Simulation summary

compound  symmetry  case  functional  result
monoclinic Y3ScP4  C2/m, #12  -  DFT-r2SCAN  magnetic moment 0.00 μB/atom
triclinic IrMo3Te5  P-1, #2  -  r²SCAN+rVV10  volume 27.5 Å³/atom
tetragonal Nb3N4  I4/mmm, #139  -  DFT-r2SCAN  volume 11.2 Å³/atom
monoclinic Hf3MoN6  P21/c, #14  -  DFT-r2SCAN  density 11.24 g/cm³; energy above competing phases 161 meV/atom; cohesive energy 6.63 eV/atom; states at Fermi level 0.07 per eV per atom
orthorhombic SrNbVO6  Pna21, #33  -  DFT-r2SCAN  magnetic moment 0.00 μB/atom
monoclinic ZrNbSi2  P21/c, #14  no spin  DFT-r2SCAN  formation energy -0.60 eV/atom
Ge2MoO7  P21  -  r²SCAN+rVV10  density 4.53 g/cm³; energy above competing phases 168 meV/atom; cohesive energy 5.22 eV/atom
orthorhombic Fe2CoIr3(311) surface  Cmmm, #65  -  DFT-r2SCAN  work function 5.07 eV
ZnCoO2  P-4m2  -  r²SCAN+U  formation energy -1.46 eV/atom
orthorhombic RuB2  -  -  DFT-r2SCAN  formation energy -0.31 eV/atom
InMoO6  P2  -  r²SCAN+rVV10  largest atomic moment 0.58 μB; magnetisation 0.00 T; lead of parallel spins over the best other order -9 meV per magnetic atom
trigonal Gd3Al5O12  P-3m1, #164  -  DFT-HSE06  largest atomic moment 6.84 μB; magnetisation 0.00 T; lead of parallel spins over the best other order -4 meV per magnetic atom
GdRuO4  Pca21  -  DFT-r2SCAN  volume 12.2 Å³/atom
orthorhombic LuFe6Co4Si2  Immm, #71  -  DFT-r2SCAN  shear modulus 75 GPa; Young's modulus 196 GPa
orthorhombic Y6Ni2Ag  Immm, #71  -  DFT-r2SCAN  formation energy -0.24 eV/atom
tetragonal BaU2O6  P4/mmm, #123  -  r²SCAN+U  volume 17.6 Å³/atom